[r2SCAN+rVV10] NaGdSe2 (space group #166): band gap pressure coefficient = -51.1 meV/GPa, computed band gap volume deformation potential = 2.15 eV, computed direct band gap deformation potential ∂Eg,dir/∂ln V = 2.15 eV, logarithmic volume derivative of the magnetic moment = 0.01, bulk modulus B = 42.0 GPa
[r2SCAN] Ba3Dy4O9 (space group R32) (remark: 4f levels left out): band gap pressure coefficient = 24.7 meV/GPa, computed band gap volume deformation potential = -2.79 eV, computed direct band gap deformation potential ∂Eg,dir/∂ln V = -2.79 eV, bulk modulus B = 113 GPa
[r2SCAN] SrBi2HfO6 (space group R3): band gap pressure coefficient = -5.9 meV/GPa, computed band gap volume deformation potential = 0.35 eV, computed direct band gap deformation potential ∂Eg,dir/∂ln V = 1.06 eV, bulk modulus B = 59.8 GPa
[r2SCAN] RhBO3 (space group #167): band gap pressure coefficient = 17.2 meV/GPa, computed band gap volume deformation potential = -3.78 eV, computed direct band gap deformation potential ∂Eg,dir/∂ln V = -4.34 eV, bulk modulus B = 220 GPa